Computed values

| Formula | Symmetry | Method | Enthalpy of formation [eV atom⁻¹] |
|---|---|---|---|
| La3AcZr4O14 | R-3m | DFT-r2SCAN | -3.79 |
| MgSc2Nb3N6 | C2/m | DFT-r2SCAN | -1.58 |
| SnLaSb3 | Pbcm, #57 | r2SCAN+rVV10 | -0.53 |
| BeK4As2 | R-3m, #166 | r2SCAN+rVV10 | -0.55 |
| AgIr2Ca8 | Cm, #8 | DFT-r2SCAN | -0.26 |
| ZrPTe | P4/nmm, #129 | r2SCAN+rVV10 | -1.09 |
| Rb2GeI2Cl2 | I4/mmm, #139 | r2SCAN+rVV10 | -1.45 |
| Sr3B4H12O3 | Cmc2_1, #36 | DFT-r2SCAN | -1.11 |
| AuHf3CN | P-3m1, #164 | DFT-r2SCAN | -1.16 |
| AuPd4Sb | C2/m, #12 | DFT-r2SCAN | -0.27 |
| Ru3Mo | P6_3/mmc, #194 | DFT-r2SCAN | -0.05 |
| In4PtPd15 | P4/mmm, #123 | DFT-r2SCAN | -0.39 |